Crystal; Case; Theory; Average bond length of Si in the domain interior [Å]; d_mean(Si) at the domain wall [Å]; Mean silicon bond length at the transition state of the moving domain wall [Å]
(21-30) 180° domain wall in wurtzite SiC; stepped IDB* (a kink each 2½ cells), propagating through movement of those kinks, under +4% c-plane biaxial strain; r2SCAN+rVV10; 1.931; 1.925; 1.933